Compound & Space group & Case & Method & Interatomic distance d_Mg–N from the defect Mg, averaged over 3 adjacent N atoms [Å] & Total spin moment m$_{spin}$ [Bohr magnetons] \\
\hline
beta-Si3N4 & P63/m & Mg on Si's site next to Ti on Si's site, charge -1, C1 symmetry & r2SCAN & 1.930 & 1 \\